First-principles data

oxygen vacancy near the Al₂O₃/GaN(0001) interface, 2.7 Å into the amorphous Al2O3 from interface 1, the Ga face, (0001), of GaN against Al2O3, at a site bonded to 3 Al, Fermi level at the VBM of GaN, against O2 molecules by HISS (remark: one site in one model; includes a wider rearrangement of the stack; not converged with the cell's size; a lower structure may be missing; not checked against measurements) -> formation energy (charge +2) -1.23 eV